Computed values

We ran GGA-PBEsol on hexagonal diamond elemental silicon (P63/mmc) and found that its mean electron mass is 0.27 electron masses. In experiments on Si (phase not stated), the electron mass is 0.19 m_e (lowest value of the anisotropic mass).
We ran LDA on BaSrSnTiO6 (Pmm2) and found that its mean electron mass is 0.61 electron masses.
When In2Al3As5 (R3m) (+1% biaxial strain in the (0001) plane) is calculated with GGA-PBE, the mean electron mass is 0.06 electron masses.
We ran GLLB-SC on In2GaAlN4 (Cm) and found that its mean electron mass is 0.14 electron masses.
When CsPbBrCl2 (P4/mmm) is calculated with GGA-PBEsol, the mean electron mass is 0.20 electron masses.
When GeSi2O6 (C222) is calculated with GGA-PBE, the mean electron mass is 0.55 electron masses.
When ZrSiC2 (P3m1) is calculated with WC, the mean electron mass is 0.53 electron masses.
We ran TASK on spinel cobalt gallate (remark: doubtful: the result may have an error that comes from the set-up or the analysis) and found that its mean electron mass is 0.35 electron masses.